First-principles data

With r2SCAN meta-GGA, we obtain for Cs₂PdTeO₆ in P3̄m1 an energy of formation of -1.2 eV/atom.

Calculations on Ca₃LaMg₂ in Pmc2₁ with r2SCAN meta-GGA yield a resistivity times mean free path along worst axis of 30.7 ×10⁻¹⁶ Ω m² and a spin polarisation of current of 5 %.

Calculations on MgPt₂Ga₂ in Pmmn with r2SCAN meta-GGA yield an energy of formation of -0.7 eV/atom.

Calculations on ordered Ta₀.₅Nb₂.₅Ir in P4̄m2 with r2SCAN meta-GGA yield a colour CIELAB (L*) of 84, a colour CIELAB (a*) of -1, a colour CIELAB (b*) of 1 and a colour CIELAB (C*) of 1.